Calculated properties

Al7Ni3CoRh3 in P1, No. 1, neutral vacancy on the nickel sublattice (VNi) (next to 8 Al, 2 Co and 4 Rh), 28-atom simulation cell by r2SCAN => average outward breathing displacement of the defect's nearest neighbours -0.022 Å, largest displacement of a host atom 0.102 Å
CrAg3S4 in I-42m, Br substituting for S, 1 in 16 by r2SCAN => electronic density of states near the Fermi level (within about 0.4 eV) 0.340 states/eV per atom, DOS spin polarization near EF 66.39 %, total spin magnetic moment of the cell 5.01 Bohr magnetons, maximum local spin moment 2.019 Bohr magnetons
NbAu2 in P6/mmm, Ni substituting for Nb, 1 in 9 by MACE-MPA-0 (machine-learned potential) => substitution energy 1.67 eV
CoFeSi in Pnma, No. 62, iridium substitutional on cobalt (IrCo), 12.5% Ir doping by PBEsol+DMFT => largest paramagnetic-state d-shell local moment at long times 1.170 Bohr magnetons, largest instantaneous d-shell magnetic moment 1.996 Bohr magnetons
Ga5InPSb5 in P3m1, No. 156, zinc substitutional on gallium (ZnGa) (site 1 of 5), substituted fraction x = 1/20 by LDA => calculated ε(lowest unoccupied) − ε(highest occupied) 0.000 eV
Zn4Ir4Y3LaCa4 in C2, No. 5 by SevenNet-l3i5 (machine-learned potential) => volume per atom 23.8 Å³ per atom
HgCd2Se2Te in P3m1, No. 156, antimony substitutional on tellurium (SbTe), substituted fraction x = 1/4 by PBEsol => substitution energy 0.87 eV
GaLiSeS in I212121, No. 24 by PET-MAD-S 1.6+D3(BJ) (machine-learned potential) => G_VRH 22.02 GPa, E_VRH 56.64 GPa, highest Γ-point phonon frequency of the simulation cell 391.2 cm⁻¹, alloy formation enthalpy from the I-42d parent compounds LiGaS2 and LiGaSe2 4.678 meV atom⁻¹, νH 0.286, vL (polycrystal) 4.467 km/s